Formula	Space group	System	Theory	Result
Sr3InRhO6	R-3c	Fe on Rh's site, in the growth that favours it most	r2SCAN with HSE06 band edges	E_f(q = -1, EF = E_VBM) 3.11 eV
CsCl-type AlRu	-	-	r²SCAN	ħω of the lowest plasmon 20.77 eV
Cu2BaSiSeS3	P1	-	r²SCAN	root-mean-square displacement of Ba along one axis at 298 K 0.119 Å; root-mean-square displacement of Cu along one axis at 298 K 0.157 Å; root-mean-square displacement of Si along one axis at 298 K 0.101 Å; root-mean-square displacement of Se along one axis at 298 K 0.116 Å; root-mean-square displacement of S along one axis at 298 K 0.115 Å
Ba4Ga2O	P21/m	-	r2SCAN+rVV10	saturation magnetization 0.011 T; spin polarization at the Fermi level 0.0 %
Zn6PtIr	Pmm2	-	r²SCAN	principal component of the electric field gradient at the iridium site 4.53 ×10²¹ V/m²; quadrupole asymmetry parameter for iridium 0.96; magnitude of the Ir quadrupole coupling constant 89.3 MHz; highest pure quadrupole resonance frequency of iridium 51.1 MHz; principal component of the electric field gradient at the platinum site 6.21 ×10²¹ V/m²; quadrupole asymmetry parameter for platinum 0.67
CdBi2PbO6	R3	-	r²SCAN	root-mean-square displacement of oxygen along the c axis at 298 K 0.106 Å; rms vibrational amplitude of oxygen in a direction perpendicular to c at 298 K 0.106 Å
ZnPtPdHf	I-4m2	-	r²SCAN	principal component of the electric field gradient at the hafnium site -2.87 ×10²¹ V/m²; magnitude of the Hf quadrupole coupling constant 234 MHz; highest pure quadrupole resonance frequency of hafnium 50.1 MHz
BaPbO3	Imma	-	HSE06 + spin-orbit coupling	intrinsic Seebeck coefficient along the a axis at 300 K -74 uV/K; intrinsic Seebeck coefficient along the a axis at 600 K -64 uV/K; intrinsic Seebeck coefficient along the a axis at 900 K -60 uV/K; intrinsic b-axis thermopower at 300 K -639 uV/K; intrinsic b-axis thermopower at 600 K -213 uV/K; intrinsic b-axis thermopower at 900 K -128 uV/K